DFT results

Calculations on a neutral vacant P site in O₄PTl in Cmcm (P-rich) with DFT-r2SCAN yield a formation energy of 11.91 eV.